Simulation summary

PBEsol gives a (001) film of ScSb (about 12 Å thick) a WF of 4.39 eV.
PBEsol predicts that the (10-10) surface of BaCl2 [P-62m] (6.9 Å film) has an electron affinity (EA) of 2.31 eV.
PBE gives WNbGe2Si2(010) [Cm] (9.8 Å film) (remark: doubtful: it includes the strain energy of another functional's geometry) a γ_surf of 2.18 J/m².
PBEsol predicts that Al2Ga2InN5 [Cm] has a hole effective mass mh* harmonically averaged over directions of 0.925 m_0 and a mixing energy relative to Ga3Al2N5 and In3Al2N5 in the Cm structure of 13.10 meV/atom.
optB88-vdW predicts that a nitrogen atom occupying a sulfur lattice site (next to 1 Mo and 2 W) in MoWS4 [Pmma] (1 in 16) has a computed energy separation between the highest filled and lowest empty states of 0.000 eV.
PBE+D3(BJ) gives VBiC2 [P3m1] an average volume per atom of 15.3 Å³/atom.
Measurements on SrF2 (Fm-3m) find an ionisation energy of 10.96 eV (printed as work function, counted from valence band top). r²SCAN gives fluorite-type strontium fluoride(110) (8.2 Å film) an ionization potential (IP) of 6.89 eV.
r²SCAN gives Sb substituting for S (site 3 of 4) in NbW3S8 [P-6m2] (1 in 24) (remark: doubtful) an electronic DOS in a window of about ±0.4 eV centered on the Fermi energy of 0.298 states/eV per atom.